{"compound": "IrCu(010) surface", "space_group": "C2/m", "system": "8.0 Å film", "method": "GGA-PBEsol", "surface energy [J/m²]": 2.35}
{"compound": "Cu2SiSSe2(100) surface", "space_group": "Cmc2_1", "system": "11.4 Å film", "method": "HSE", "surface energy [J/m²]": 0.10}
{"compound": "Ti2NiAl3(10-10) surface", "space_group": "P6_3/mmc", "system": "13.2 Å film", "method": "HSE12s", "remark": "doubtful: it includes the strain energy of another functional's geometry", "surface energy [J/m²]": 1.83}
{"compound": "Zr4AlAs", "space_group": "P4/mcc", "system": "(101) surface, 6.3 Å film", "method": "r²SCAN", "surface energy [J/m²]": 1.82}